First-principles data

| Crystal | Space group | Theory | Mass density [g/cm³] | Mean nearest-neighbour (NN) spacing [Å] | Lattice parameter a [Å] | c-axis lattice parameter [Å] | Average of the 4 shortest interatomic distances from the Y site [Å] |
|---|---|---|---|---|---|---|---|
| ordered In₀.₅Al₀.₅YN₂ | P4̄m2 | r2SCAN meta-GGA | 5.226 | 2.122 | 3.728 | 8.590 | 2.253 |